Computed values

Na2H3CO4F (P21/m), ε_biax = +1% in the (010) plane; GGA-PBEsol; energy relative to the unstrained structure: 0.541 meV per atom; ⟨σ∥⟩ (tension positive): 1.081 GPa
Mg3PAs (Pmm2), +1% biaxial strain in the (001) plane; GGA-PBEsol; energy relative to the unstrained structure: 1.569 meV per atom; ⟨σ∥⟩ (tension positive): 1.103 GPa
TiNbCuRuAl4 (P-4m2), uniaxial strain ε = +1.5% along [100]; PET-OMAD-S (machine-learned potential); energy relative to the unstrained structure: 0.503 meV per atom; uniaxial stress (tension positive): 0.740 GPa
α-lithium aluminate, ε_biax = -0.5% in the (11-20) plane; LDA; energy relative to the unstrained structure: 0.596 meV per atom; ⟨σ∥⟩ (tension positive): -1.920 GPa